| Compound | Space group | Functional | Remark | Result |
|---|---|---|---|---|
| BaLaMn2S5 | P4/mmm, No. 123 | HSE06 hybrid DFT | - | net spin moment 1.00 μB/atom |
| V3Ru3Ga2 | R3m, No. 160 | optB88-vdW | doubtful: it includes the strain energy of another functional's geometry | formation energy from the elements -0.32 eV per atom |